Calculated properties

formula; symmetry; system; functional; result; measured
FeMn₃Sb₄; Cmce, No. 64; transition: Curie; PBE force theorem, Monte Carlo; magnetic ordering temperature T_C (force theorem) 371 K; -
VInO₃; Cc, No. 9; -; r2SCAN+U; "density 6.26 g/cm3; energy relative to competing phases 46 meV/atom"; -
Co₂NiSr₄O₉; Cm, No. 8; -; DFT (r2SCAN); "density 5.52 g/cm3; energy relative to competing phases 27 meV/atom; atomisation energy per atom 5.10 eV per atom"; -
RbCaO₆; Pm-3, No. 200; -; DFT (r2SCAN); ΔE_f -1.16 eV per atom; -
Cr3SnN; Pm-3m; -; DFT (PBE); atomic volume 12.4 Å^3/atom; -
MoNbBa₂O₆; Fm-3m, No. 225; -; r2SCAN+U; atomic volume 13.9 Å^3/atom; -
SrLiCl₃; P6₃/m, No. 176; -; r2SCAN+rVV10; calculated bandgap energy 6.13 eV; -
In₇Ni₃Na₂; P-3m1, No. 164; -; DFT (r2SCAN); net magnetization 0.00 μB per atom; -
Mn₇As₈; P-3m1, No. 164; -; DFT (r2SCAN); ΔE_f -0.39 eV per atom; -
Ta₄Pb₂Sr₃O₁₅; P-3c1, No. 165; -; hybrid DFT (HSE06); calculated bandgap energy 4.28 eV; -
CoK₂CsF₆; P-1, No. 2; -; r2SCAN+U; ΔE_f -2.76 eV per atom; -
WCrCsN₄; R-3m, No. 166; -; DFT (r2SCAN); "density 4.87 g/cm3; energy relative to competing phases 152 meV/atom; atomisation energy per atom 4.95 eV per atom; total density of states (TDOS) at E_F 0.20 per eV per atom"; -
Mn₂CaF₆; Immm, No. 71; -; DFT (r2SCAN); "largest local moment 4.37 Bohr magnetons; saturation magnetisation μ_0M_s 0.00 T; energy by which FM order is favored over the best competing order -11 meV per magnetic atom"; -
LiNiRuO4; C2; -; r2SCAN+U; net magnetization 0.00 μB per atom; -
NaO3; Imm2; -; hybrid DFT (HSE06); net magnetization 0.00 μB per atom; -
InTi₂N MAX phase; -; -; DFT (r2SCAN); "density 6.52 g/cm3; energy relative to competing phases -52 meV/atom; atomisation energy per atom 5.35 eV per atom; total density of states (TDOS) at E_F 0.56 per eV per atom"; density 6.54 g/cm³ (hexagonal, X-ray density)